Computed values

formula  symmetry  system  functional  result
ilmenite-type MnSnO3  R-3  (01-12) surface, ending in O over O and Mn  r²SCAN+U  filled surface-state position with respect to the VB maximum 0.34 eV; average surface stress (fxx + fyy)/2 (positive in tension) 0.4 N/m
Ca3Al2O6  No. 139  Al antisite on the Ca site, under growth conditions most conducive to the defect, on the 2a site at (0, 0, 0)  r²SCAN with HSE06 band edges  formation energy (charge +1, Fermi level at VBM) -1.50 eV; formation energy (charge 0, Fermi level at VBM) 2.20 eV; formation energy (charge -1, Fermi level at VBM) 6.70 eV
sphalerite ZnSe  -  Se antisite on the Zn site  r²SCAN with HSE06 band edges  (2+/1+) double donor level above the valence band 0.20 eV; (2+/1+) double donor level below the conduction band 2.21 eV; (1+/0) donor level above the valence band 0.67 eV; (1+/0) donor level below the conduction band 1.74 eV; (0/1-) acceptor level above the valence band 1.79 eV; (0/1-) acceptor level below the conduction band 0.62 eV
BaBi2B4O10  No. 14  Sn substitutional on Bi, Wyck. 4e, frac. coords 0.27 0.65 0.63, defect's lowest-energy growth limit  r²SCAN with HSE06 band edges  formation energy with the Fermi level at midgap 1.51 eV